According to CHGNet 0.3.0 (machine-learned potential), yttrium(III) selenide (No. 164) ([1-100]–[0001] shear strain: +2.25%) has a strain energy per atom of 0.834 meV/atom and a τ_shear of 0.452 GPa.
At the r2SCAN level, In3As2Sb (No. 157) shows a heat of formation of -0.32 eV/atom.
At the HSE06 level, ZnPd2Ni4Re (No. 115) (remark: doubtful: it includes the strain energy of another functional's geometry) shows a heat of formation of 0.03 eV/atom.
At the LDA level, AlB2-type vanadium diboride (ε_biax = -2.4% in the (0001) plane) shows a lowest zone-center optical phonon frequency (negative if imaginary) of 514.9 1/cm.
At the r2SCAN+rVV10 level, C4H9PO4Se (No. 7) (at 2 gigapascals) shows a computed smallest valence-to-conduction band gap at the same k-point of 3.731 eV.
According to HSE06, BiIrTe (No. 31) (remark: doubtful: it includes the strain energy of another functional's geometry) has a heat of formation of -0.41 eV/atom.
According to r2SCAN, Cs2GeCl2At2 (No. 139) (keeping the Cs2SnCl2At2 lattice) has a hole eff. mass (directional harmonic avg.) of 0.981 m0, a G_VRH of 5.08 GPa, a Hill-averaged Young's modulus of 12.56 GPa, an elastic constant C11 of 21.25 GPa and an elastic constant C12 of 8.64 GPa.
According to EAM (force field), Mo5Ag3 (C2/m) has a volume of 16.7 Å³ per atom.